[PBEsol] Ru replacing Cu at the (211) twin in θ CuAl2, 1 solute atom per 0.74 nm² (remark: not checked against measurements): segregation energy at the most stable site, relative to a substitutional site in bulk CuAl2 (negative = favorable segregation) = -0.33 eV